First-principles data

With PBEsol, we obtain for Ge2SSe in P21/m (-1.6% uniaxial strain along [100]) a hole effective mass (harmonic mean over directions) of 0.412 m0. Calculations on CaCdF4 in P4/mmm (-1.6% biaxial strain in the (100) plane) with PBE yield a hole effective mass (harmonic mean over directions) of 2.015 m0, a strain energy per atom of 3.365 meV/atom and a mean biaxial stress (tension positive) of -2.144 GPa.